DFT results

Formula & System & Functional & Remark & Total spin moment per cell [Bohr magnetons] & Maximum atom-resolved spin moment [Bohr magnetons] \\
\hline
BiSbSeTe$_{2}$ & V$_\text{Bi}^{0}$ (next to 4 Se and 2 Te) in a sheet, 20 atoms per supercell & DFT-LDA & doubtful & 0.000 & 0.000 \\